First-principles data

1. Ba2Ga6SiGe (space group Amm2): r2SCAN enthalpy of formation -0.44 eV/atom
2. Mg2BeCd3Te6 (space group P3m1): revTPSS enthalpy of formation -0.49 eV/atom
3. monoclinic BaSrLa2N2Se2 (space group Pc): SOGGA (remark: doubtful: it includes the strain energy of another functional's geometry) enthalpy of formation -1.55 eV/atom
4. rhombohedral Al2NP (space group R3m): PBEsol enthalpy of formation -0.70 eV/atom
5. monoclinic MgRh2Zn3 (space group P21/m): r2SCAN enthalpy of formation -0.42 eV/atom
6. TaMnPt2 (space group I4/mmm): PBEsol enthalpy of formation -0.58 eV/atom
7. monoclinic AsP3Se6 (space group Cm): PET-OMat-S+D3(BJ) (machine-learned potential) enthalpy of formation -0.01 eV/atom
8. monoclinic Cd2HgSSeTe (space group C2): MS2 (remark: doubtful: it includes the strain energy of another functional's geometry) enthalpy of formation -0.39 eV/atom
9. tetragonal WCrB2 (space group I41md): PBEsol enthalpy of formation -0.50 eV/atom
10. triclinic Zn2HgSe3 (space group P1): LDA (remark: doubtful: it includes the strain energy of another functional's geometry) enthalpy of formation -0.37 eV/atom
11. Ta3NbIr8 (space group P1): LDA (remark: doubtful: it includes the strain energy of another functional's geometry) enthalpy of formation -0.58 eV/atom
12. tetragonal Ir4Co (space group I4/m): SevenNet-l3i5 (machine-learned potential) enthalpy of formation -0.05 eV/atom